Ga2 Hf1 Se4 (R3m) was studied in r²SCAN, where its rigidity modulus equals 16 GPa and its Young's modulus equals 40 GPa.
Within r²SCAN, B2 Ba1 C2 (P4/mbm) is found to have a rigidity modulus of 85 GPa and a Young's modulus of 207 GPa.
K1 Mo1 N16 Si8 Ta3 (P6̄m2) was studied in r²SCAN, where its rigidity modulus equals 55 GPa and its Young's modulus equals 138 GPa.
Lu2 O12 Si3 V2 (I4₁/acd) was studied in r2SCAN+U+rVV10, where its rigidity modulus equals 86 GPa and its Young's modulus equals 222 GPa.
Within r²SCAN, Dy1 Er1 Ho1 O6 Y1 (Ibca) is found to have a rigidity modulus of 69 GPa and a Young's modulus of 180 GPa.
Within r²SCAN, Hf1 O3 Tl2 (Pnma) is found to have a rigidity modulus of 24 GPa and a Young's modulus of 59 GPa.
C1 Hf1 Te1 Zr2 (Cmcm) was studied in r²SCAN, where its rigidity modulus equals 76 GPa and its Young's modulus equals 191 GPa.
Within r²SCAN, Ge4 O17 Rb8 Zn4 (P2₁) is found to have a rigidity modulus of 25 GPa and a Young's modulus of 65 GPa.
tricopper arsenide (P6₃/mmc) was studied in PBEsol, where its rigidity modulus equals 31 GPa and its Young's modulus equals 86 GPa.
Within r²SCAN, full-Heusler Ni₂MnSn is found to have a rigidity modulus of 46 GPa and a Young's modulus of 126 GPa.
Within r2SCAN+rVV10, K2Zn(N3)N (C2/m) is found to have a rigidity modulus of 13 GPa and a Young's modulus of 33 GPa.
Within PBEsol, C3 Mg1 N2 Ti4 (R3̄m) is found to have a rigidity modulus of 181 GPa and a Young's modulus of 435 GPa.